Ba4SrN2S2 (C2/m) was studied in AM05 (remark: doubtful: it includes the strain energy of another functional's geometry), where its alloy formation enthalpy from the C2/m parent compounds Sr5N2S2 and Ba5N2S2 equals 6.361 meV/atom.